{"formula": "tetragonal mercury cadmium sulfide (HgCdS2)", "sg": "P-4m2, #115", "case": "negative charge carriers (e⁻)", "xc": "r2SCAN + spin-orbit coupling", "remark": "The undoped crystal's own electrons and holes change the coefficient by 10 μV/K or more up to 10¹⁸ per cm³ at 900 K, and the second set's often at heavier doping and lower temperature too. Those values hang on the gap, and on giving electrons and holes the same relaxation time. r2SCAN usually makes a gap too narrow. HSE06 gives these bands a gap of 1.22 eV", "maximum power factor divided by relaxation time at 300 K [×10¹⁰ W/(m K² s)]": 1.1, "maximum power factor divided by relaxation time at 600 K [×10¹⁰ W/(m K² s)]": 3.1, "maximum power factor divided by relaxation time at 900 K [×10¹⁰ W/(m K² s)]": 5.7}